Simulation summary

[ωB97M-V//ωB97X-D3(BJ)] the gas-phase dissociation Cu(OH)(iPr-amd)⁺ → Cu(iPr-amd)⁺ + OH, iPr-amd: N,N'-diisopropylacetamidinato (remark: not checked against measurements): dissociation energy at 0 K = 2.55 eV
[ωB97M-V//ωB97X-D3(BJ)] gas-phase dissociation CoCp(CO)(N2)⁻ (in loosely held pieces) → Co(CO)(N2)⁻ + Cp (remark: not checked against measurements; the double hybrid and the other functionals disagree; spin-contaminated): dissociation energy at 0 K = 3.29 eV
[ωB97M-V//ωB97X-D3(BJ)] gas-phase dissociation WCl5(NMe3)⁺ → WCl4(NMe3)⁺ + Cl (remark: not checked against measurements; far from the other functionals): dissociation energy at 0 K = 1.74 eV
[ωB97M-V//ωB97X-D3(BJ)] gas-phase dissociation WCl5(NMe3)⁻ → WCl4(NMe3)⁻ + Cl (remark: not checked against measurements; far from the other functionals): dissociation energy at 0 K = 3.77 eV
[ωB97M-V//ωB97X-D3(BJ)] gas-phase dissociation Nb(tBu)F4⁻ → Nb(tBu)F3 + F⁻ (remark: not checked against measurements): dissociation energy at 0 K = 3.68 eV
[ωB97M-V//ωB97X-D3(BJ)] gas-phase dissociation CrCp(CO)2(NO)⁺ → CrCp(CO)(NO)⁺ + CO (remark: not checked against measurements; far from the other functionals; the double hybrid and the other functionals disagree; spin-contaminated; a ground state's spin is unsure): dissociation energy at 0 K = 1.24 eV
[ωB97M-V//ωB97X-D3(BJ)] the gas-phase dissociation ScH(iPr)2⁻ (rearranged) → ScH(iPr) + iPr⁻ (remark: not checked against measurements): dissociation energy at 0 K = 3.32 eV
[ωB97M-V//ωB97X-D3(BJ)] reaction BCl₂(NC₄H₈)⁺(g) → BCl₂⁺(g) + NC₄H₈(g), ligand: pyrrolidino (remark: not checked against measurements): dissociation energy at 0 K = 3.85 eV